First-principles data

DFT (r2SCAN) run on Ta at the (11-21)[1-100] symmetric tilt grain boundary in hcp Ru, occupying Ru lattice sites, 2.39 solutes per nm² finished: shortest Ta-Ru distance = 2.53 Å, Bader charge of the Ta solute = 1.40 e, expansion normal to the boundary, relative to the clean one = 0.04 Å